{"formula": "RbF2", "sg": "I4/mmm", "case": "+2% uniaxial strain along [100]", "xc": "HSE06", "V/N [Å3/atom]": 19.8}